First-principles data

compound  case  functional  remark  piezoelectric constant e31 [C/m²]  piezoelectric constant e15 [C/m²]  piezoelectric constant e31,f of a clamped film [C/m²]
wurtzite AlN with Ca on 16.7% of the cation sites and Si on 16.7% of the cation sites  (0001) film at -3% biaxial strain, one quasi-random Al32Ca8Si8N48 cell, single domain  r²SCAN  not checked against measurements  -0.88  -0.57  -0.92